Simulation summary

When Ti4TaZn3 (No. 123) is calculated with r2SCAN meta-GGA, the Ti 3d PDOS per atom integrated over occupied states is 3.1, the band center ε_3d − E_F of occupied Ti states is -1.32 eV, the Ta 5d PDOS per atom integrated over occupied states is 4.2, the band center ε_5d − E_F of occupied Ta states is -1.46 eV, the Zn 3d PDOS per atom integrated over occupied states is 9.9 and the band center ε_3d − E_F of occupied Zn states is -7.23 eV.
We ran r2SCAN meta-GGA on Th2PON (No. 156) and found that its VB1–VB2 splitting is 0.00 eV.
We ran r2SCAN meta-GGA on SrMgPt2Al2 (No. 164) and found that its Pt 5d PDOS per atom integrated over occupied states is 9.2, its band center ε_5d − E_F of occupied Pt states is -3.66 eV, its Al 3p PDOS per atom integrated over occupied states is 2.5 and its band center ε_3p − E_F of occupied Al states is -3.16 eV.
When Zr3Rh2PdZnIn2 (No. 38) is calculated with r2SCAN meta-GGA, the avg. Bader vol. (Zr) is 14.6 Å^3, the avg. Bader vol. (Rh) is 22.9 Å^3, the avg. Bader vol. (Pd) is 20.2 Å^3, the avg. Bader vol. (Zn) is 15.0 Å^3 and the avg. Bader vol. (In) is 20.2 Å^3.
We ran r2SCAN meta-GGA on HfTiCu4 (No. 65) and found that its avg. spin mag. moment per Ti (own + induced) is 1.01 μB.
When Cu7Ag (C2/m) is calculated with r2SCAN meta-GGA, the elastic stiffness constant C46 is -0.5 GPa.
We ran r2SCAN meta-GGA on LaZrSn (No. 139) and found that its site-resolved magnetic moment (La) is 0.29 μB, its site-resolved magnetic moment (Zr) is 0.71 μB and its site-resolved magnetic moment (Sn) is -0.06 μB.
When Sc3I7Br (No. 156) is calculated with r²SCAN+rVV10, the formation energy is -1.45 eV/atom.